Task: estimate the DFT (r2SCAN) result for Ag₁₂In₃Mg (P4/mmm, no. 123).
Answer: mean Mg Bader volume 6.2 Å³, mean Ag Bader volume 19.1 Å³ and mean In Bader volume 18.4 Å³

Q: What does DFT (r2SCAN) give for Hf₃Mg₅ (P4/mmm, no. 123)?
A: The mean Mg Bader volume is 19.4 Å³ and the mean Hf Bader volume is 27.4 Å³.